Computed values

DFT (r2SCAN) predicts that CdHgZn2Te4 (space group P3m1) has a hole effective mass (harmonic mean over directions) of 0.181 m0.

DFT (PBEsol) predicts that rhombohedral silver gallium selenide (space group R3̄m) has an average DOS within approximately ±0.2 eV of the Fermi level of 0.356 states/eV per atom and a Fermi-surface average of v_F of 5.229 10⁵ m/s.

PET-OMat-S (machine-learned potential) predicts that hexagonal YSH (space group P6̄m2) (-1.6% equibiaxial strain in (112̄0)) has a V/N of 14.8 Å³ per atom.

TASK gives trigonal Al₂CaC₂ (space group P3̄m1) a computed minimum direct energy gap of 2.651 eV.

DFT (PBEsol) predicts that Li2Zn2AsP (space group Cm) (+1.2% uniaxial strain along [100]) (remark: without LO-TO splitting) has a top zone-centre optical mode of 338 cm-1.

DFT (PBEsol) gives Cs3KPt2H4 (space group P-4m2) an elastic stiffness coefficient c44 of -1.60 GPa.

DFT (PBEsol) predicts that rhombohedral TbKS₂ (space group R3̄m) has a net spin moment of 1.50 μB per atom.

r2SCAN+D3(BJ)-ATM gives rhombohedral Mg₃ZnS₃Se (space group R3m) (remark: doubtful: it includes the strain energy of another functional's geometry) a ΔH_f of -1.45 eV/atom.

DFT (LDA) predicts that monoclinic Ag₂Tl₂Rb₃CsTe₄ (space group Pm) has a V/N of 35.4 Å³ per atom.

DFT (r2SCAN) gives CaIn2Bi (space group C2/m) a computed VBM–CBM gap of 0.00 eV.

PET-OMat-S (machine-learned potential) gives CaInAlSe4 (space group I-4) a lowest optical-branch frequency at the BZ center (negative for an imaginary mode) of 56.11 cm-1.

DFT (PBEsol) predicts that cubic GaScF₆ (space group Fm3̄m) has a ΔH_f of -3.31 eV/atom.

HLE17 predicts that trigonal Sn₆SSeTe₄ (space group P3m1) has a m_e* of 0.20 m0.

hybrid DFT (HSE06) gives orthorhombic ordered Si₀.₅Ge₀.₁₂₅Sn₀.₃₇₅ (space group Pmm2) a V/N of 25.4 Å³ per atom.

DFT (PBEsol) predicts that hexagonal Cu₅Mg (space group P6/mmm) has an average DOS within approximately ±0.2 eV of the Fermi level of 0.339 states/eV per atom, a G_Hill of 50.63 GPa, a Hill Young's modulus E_H of 133.4 GPa, an elastic stiffness coefficient c11 of 181.5 GPa, an elastic stiffness coefficient c12 of 86.57 GPa and an elastic stiffness coefficient c13 of 82.49 GPa.

DFT (PBEsol) predicts that tetragonal InP₂O₄Br (space group P4/mmm) has a V/N of 12.7 Å³ per atom.